| crystal | functional | remark | result |
|---|---|---|---|
| monoclinic Ta2O5(100)/cubic Ir(111) stack | r²SCAN+rVV10 | this method missed its lab check | static εzz of the film (z along the normal) 28.4 |
| Ag(111)–CaSnO3(001) (orthorhombic perovskite structure) interface | r²SCAN+rVV10 with HSE06 band edges | - | electron barrier height 0.86 eV |
| HfSiS contact to single-layer PtTe2 | r²SCAN+rVV10 | - | work of adhesion W_adh for rigid separation 0.332 J m-2; sheet-to-surface distance 3.166 Å; work function Φ of the contact 4.741 eV; vacuum level with the sheet relative to that without it 0.014 eV |
| cubic GaP(110)/tetragonal CuGaSe2(110) stack | r²SCAN+rVV10 | - | W_sep 1.56 J m-2; smallest atom-to-atom distance between the two slabs 2.21 Å; potential energy step across the interfacial dipole layer 0.01 eV |
| Al2O3–crystalline W3AlN4 interface, with 4.5 O/nm² at the interface | DFT-r2SCAN | a learned potential made the glass; this method failed its lab check | effective work function 4.512 eV |
| monoclinic CuAl(001)/tetragonal SrHCl(001) stack | r²SCAN+rVV10 | this method failed a lab check: work of separation | W_sep 0.45 J m-2 |
| tetragonal Sn(110)/t-HfO2(101) stack | r²SCAN+rVV10 | - | shortest nearest-neighbour distance across the interface 2.21 Å; dipole potential step across the interface 0.20 eV |
| hexagonal Zr(10-10) contact to ferroelectric orthorhombic HfO2(100) | r²SCAN+rVV10 with HSE06 band edges | this method failed a lab check: a barrier's change between two metals on one substrate | electron barrier height 1.49 eV; hole barrier height 4.55 eV |
| hexagonal MoP(10-10) contact to tetragonal XeIF7(001) | r²SCAN+rVV10 with HSE06 band edges | this method failed a lab check: a barrier's change between two metals on one substrate | electron barrier height 0.64 eV; hole barrier height 4.06 eV |
| Pt7Cu contact on GaN(10-10) | DFT-r2SCAN | - | specific interface energy γi 1.54 J m-2 |
| Re3B on AlN(10-10) | r²SCAN with HSE06 band edges | this method failed its lab check | electron barrier height 2.55 eV; hole barrier height 3.06 eV |
| LaZn on InAlAs2(001) | DFT-r2SCAN | - | specific interface energy γi -1.69 J m-2 |